DFT-PBEsol predicts that TiO2 in the rutile structure ((100) film at +0.5% biaxial strain, space group C2, the ideal rutile cell's axes) (remark: the same calculation in r2SCAN+rVV10 missed its lab check; its symmetry isn't settled; r2SCAN+rVV10 missed a lab check of how strain shifts anatase's soft mode; undoped rutile TiO2 comes out much too soft) has a frequency of the soft mode polarized along a of 114 cm⁻¹, an ω_soft (E ∥ b) of 84 cm⁻¹, a polar soft-mode frequency ωSM along c of 62 cm⁻¹, a soft-mode share of the a-axis lattice permittivity of 0.82, a fraction of the b-axis ionic permittivity due to the soft mode of 0.16 and a soft-mode share of the c-axis lattice permittivity of 0.98.